Computed values

15R-carborundum (R3m), point defect As_C (site 2 of 5), 1-in-20 replacement / SevenNet-0 (machine-learned potential) / substitution energy: 3.0 eV
rhombohedral Ge2STe (R3m), (11-20) facet, 6.0 Å thick / LDA / electron affinity (EA): 4.3 eV
orthorhombic InMgPt2Zn2 (Imm2) / PBEsol / electronic DOS in a window of about ±0.4 eV centered on the Fermi energy: 0.289 states/eV per atom / energy relative to the composition-weighted average of MgPtZn and InPtZn in their Imma forms: -37.38 meV per atom
trigonal Co2Ge2Ni (P3m1) / LDA / unit cell dimension a: 3.829 Å / c-axis length: 4.791 Å
PtPdSi2 (P21/m) / PET-OMat-S (machine-learned potential) / G_VRH: 64.72 GPa / Young's modulus (Voigt–Reuss–Hill average): 170.7 GPa
trigonal AlN2Sc (P3m1), point defect Sc_i⁰, 36-atom simulation cell, with respect to the elemental phases / LDA / energy of formation: 4.9 eV
cubic elemental chromium (Cr) (Im-3m), (001) facet, 12.7 Å thick / r2SCAN (remark: doubtful: it includes the strain energy of another functional's geometry) / surface energy per unit area: 1.1 J/m2 [experimental value: Cr (bcc, Im-3m): mean surface energy = 2.2 J/m²]
triclinic Ge9N16Si3 (P1), point defect Al_Ge (site 2 of 9), 1-in-9 replacement / SevenNet-l3i5 (machine-learned potential) / substitution energy: -1.3 eV
trigonal Mo3S4Se4W (P3m1), point defect P_Se (site 4 of 4), 8.33% P-doped / LDA (remark: doubtful) / net spin magnetisation per cell: 0.000 μB / highest spin moment of any atom: 0.000 μB
orthorhombic CoNi2Pt2 (Imm2), (010) facet, 7.2 Å thick / PW91 / total magnetic moment per atom: 0.8 μB/atom
triclinic AlAs3GaIn (P1) / PBEsol / unit cell dimension a: 4.111 Å / b-axis length: 7.108 Å / c-axis length: 10.88 Å
monoclinic Mo2NbS6 (Cm) / MACE-MPA-0 (machine-learned potential) (remark: doubtful: it includes the strain energy of another functional's geometry) / ΔHf: -0.9 eV atom⁻¹
tetragonal AlInPt (I-4m2), point defect Ag_Pt, 12.5% Ag doping, +3.6% biaxial strain in the (001) plane / PBEsol / unit cell dimension a: 4.510 Å / c-axis length: 5.949 Å / average nearest-neighbor distance at the 8-coordinate dopant site: 2.787 Å / relative change in volume per atom: 0.784 %
Cd2Zn6S6TeSe (Pm) / Stillinger-Weber (force field) / volume: 23 Å³ per atom
α-sodium aluminum dioxide (R-3m), (11-20) facet, 4.3 Å thick / PBEsol / VBM depth below vacuum: 4.7 eV
ClGaTe, point defect Sn_Ga in a sheet, 1-in-12 replacement / r2SCAN / electron affinity (EA): 5.1 eV